NH$_2$- and NH-covered beta-phase Si$_3$N$_4$(0001) (6.0 and 6.0 per nm², respectively), C atom (in C8H21N3Ta; bonded to N and 3 C) of the adsorbed product of the step N-Ta(NtBu)(NEt2)2* + NH3 → N-Ta(NtBu)(NH2)(NEt2)* + HNEt2 (earlier: Ta(NtBu)(NEt2)3 binds at N-H and loses NEt2 as HNEt2), coverage 0.67 per nm² by HSE06 ΔSCF on r2SCAN+rVV10 geometries (remark: not checked against measurements; the product may have lower forms) -> core-level C 1s binding-energy shift (relative to C bonded to N and 3 C in gaseous Ta(NtBu)(NEt2)3) -0.65 eV